Calculated properties

1. BaCuZnSn (R3m), on the lattice of BaCuZnAl: PBEsol DOS within ~0.2 eV of E_F 0.599 states/eV per atom, mean Fermi speed 4.316 10⁵ m/s
2. AgCu2InSe4 (No. 121): HSE06 DOS within ~0.2 eV of E_F 0.552 states/eV per atom
3. YCu4Al (F-43m), on the lattice of ScCu4Al: r2SCAN DOS within ~0.2 eV of E_F 0.120 states/eV per atom
4. PtZn3 (No. 123): r2SCAN DOS within ~0.2 eV of E_F 0.264 states/eV per atom, mean Fermi speed 9.080 10⁵ m/s, intraband plasma frequency ω_p (isotropic average) 7.777 eV, intraband plasma frequency ω_p (E ∥ ab) 7.268 eV, ω_p ∥ c 8.707 eV, ρ_0λ averaged over transport directions 9.496 10⁻¹⁶ Ω m²
5. Zr4CN (No. 65), ε_biax = -1% in the (010) plane: HSEsol DOS within ~0.2 eV of E_F 0.440 states/eV per atom, ΔE vs. the undeformed cell 4.351 meV atom⁻¹, mean in-plane normal stress in the tension-positive convention -4.410 GPa
6. Ta3As (Pm-3n): WC DOS within ~0.2 eV of E_F 0.447 states/eV per atom
7. TiMoVCrC2 (No. 99): r2SCAN DOS within ~0.2 eV of E_F 0.416 states/eV per atom
8. YAl2Ge2 (No. 164): PBEsol+SOC DOS within ~0.2 eV of E_F 0.319 states/eV per atom